compound	space group	theory	result	lab value
Cr3AsS7	#146	DFT-r2SCAN	largest atomic moment 2.78 μB; magnetisation 0.53 T; lead of parallel spins over the best other order 53.7 meV per magnetic atom	-
CsLuSe2	#194	DFT-r2SCAN	shear modulus 25 GPa; Young's modulus 61 GPa	-
LiTaN2	#156	DFT-r2SCAN	volume 11.1 Å³ per atom	-
stannous bromide	#225	r2SCAN+rVV10	density 4.90 g/cm³; cohesive energy 2.88 eV/atom	SnBr2 (Pnma): density = 4.923 g/cm³, cohesive energy = 193 kcal/mol, or 2.79 eV per atom (298 K)
KNa2Bi	Fm-3m	DFT-PBE	density 3.86 g/cm³; energy above competing phases 0 meV/atom; cohesive energy 1.79 eV/atom; states at Fermi level 0.00 per eV per atom	-
PdSnF6	#87	DFT-r2SCAN	volume 16.4 Å³ per atom	-
NaBaBi	#216	DFT-PBE	calculated least direct gap 1.07 eV	-
FeVSb2O8	#3	r2SCAN+U	density 6.08 g/cm³; energy above competing phases 30 meV/atom	-